First-principles data

Co2Pb3 [P-3m1] by EAM (force field) (remark: doubtful: it relaxed to a cell whose proportions differ from the given one's by over 8%) -> atomic volume 23.5 Å3/atom
La2Y3LuO9 [P3m1] by PBEsol -> atomic volume 14.0 Å3/atom
Ta3WS6 [R3], uniaxially strained by +2.4% along [11-20] by PBEsol -> atomic volume 17.2 Å3/atom
Cd3N2 [C2/m] by MACE-MPA-0 (machine-learned potential) -> atomic volume 15.6 Å3/atom
SmLuSi [I4/mmm] by SevenNet-l3i5 (machine-learned potential) -> atomic volume 25.6 Å3/atom
PtCuPTe2 [Cmc21] by PET-OMat-S (machine-learned potential) -> atomic volume 22.0 Å3/atom
TaCo [P21/m] by HSE06 -> atomic volume 14.0 Å3/atom
Ni4In3Sn2Sb [P3m1], biaxially strained by -3.6% in the (0001) plane by CHGNet 0.3.0 (machine-learned potential) -> atomic volume 19.0 Å3/atom